hexagonal MoHfN$_2$ (space group P$\bar{6}$m2, no. 187), at 12 GPa by DFT-PBEsol -> N(E) within ~0.2 eV of E$_F$ 0.274 states/eV per atom, average Fermi velocity 2.688 10⁵ m/s
α-NiS (space group P6$_3$/mmc, no. 194) by DFT-PBE -> N(E) within ~0.2 eV of E$_F$ 0.627 states/eV per atom
CuGeO2 (space group P4/nmm) by rVV10 -> N(E) within ~0.2 eV of E$_F$ 0.325 states/eV per atom, shear modulus (VRH average) 17.99 GPa, E$_{Hill}$ 47.81 GPa, second-order elastic constant C$_{11}$ 143.1 GPa, second-order elastic constant C$_{12}$ 84.67 GPa, second-order elastic constant C$_{13}$ 25.05 GPa
hexagonal CdTe (space group P6$_3$/mmc, no. 194) by DFT (r2SCAN) -> N(E) within ~0.2 eV of E$_F$ 0.145 states/eV per atom
L12 Pd$_3$Sc (space group Pm$\bar{3}$m, no. 221) by RPBE -> N(E) within ~0.2 eV of E$_F$ 0.622 states/eV per atom, average Fermi velocity 3.808 10⁵ m/s
tetragonal NiRuGdSi$_2$ (space group I$\bar{4}$m2, no. 119) by LDA (VWN) -> N(E) within ~0.2 eV of E$_F$ 0.544 states/eV per atom, spin polarization near the Fermi level -1.19 %, largest local magnetic moment (spin contribution) 6.942 Bohr magnetons
orthorhombic PdZrSi$_2$ (space group Pmn2$_1$, no. 31), on the lattice of ZrNiSi2 by DFT-PBEsol -> N(E) within ~0.2 eV of E$_F$ 0.253 states/eV per atom
rhombohedral PdFe (space group R$\bar{3}$m, no. 166) by WC -> N(E) within ~0.2 eV of E$_F$ 0.943 states/eV per atom, average Fermi velocity 3.611 10⁵ m/s, spin polarization near the Fermi level -70.47 %, largest local magnetic moment (spin contribution) 2.966 Bohr magnetons [measured: PdFe (CuAu type, P4/mmm): ordered moment 2.9 μB (for Fe, ordered state)]
orthorhombic WTiO$_5$ (space group Amm2, no. 38), -3.6% biaxial strain in the (001) plane by PW91 -> N(E) within ~0.2 eV of E$_F$ 0.085 states/eV per atom
α-Ti (space group P6$_3$/mmc, no. 194) by DFT-PBE -> N(E) within ~0.2 eV of E$_F$ 1.043 states/eV per atom, average Fermi velocity 2.793 10⁵ m/s
WC (space group P63mc) by DFT-PBEsol -> N(E) within ~0.2 eV of E$_F$ 0.237 states/eV per atom
cubic Cs$_2$SBrF$_6$ (space group Fm$\bar{3}$m, no. 225) by DFT (r2SCAN) -> N(E) within ~0.2 eV of E$_F$ 0.414 states/eV per atom
orthorhombic ordered TiSi$_{0.5}$Ge$_{0.5}$ (space group Pmmm, no. 47), +1.5% biaxial strain in the (001) plane, other dimensions held by DFT-PBE -> N(E) within ~0.2 eV of E$_F$ 0.585 states/eV per atom, average in-plane stress (σ$_{xx}$ + σ$_{yy}$)/2 (tensile > 0) 4.618 GPa
FeCo2S4 (space group C2/m) by SCAN -> N(E) within ~0.2 eV of E$_F$ 0.208 states/eV per atom, spin polarization near the Fermi level 93.05 %, largest local magnetic moment (spin contribution) 1.819 Bohr magnetons
hexagonal ReHfS$_2$Se$_2$ (space group P$\bar{6}$m2, no. 187), -2.4% biaxial strain in the (0001) plane by DFT (LDA) -> N(E) within ~0.2 eV of E$_F$ 0.552 states/eV per atom
CsCl-type ZnY by DFT (r2SCAN) -> N(E) within ~0.2 eV of E$_F$ 0.888 states/eV per atom, average Fermi velocity 3.921 10⁵ m/s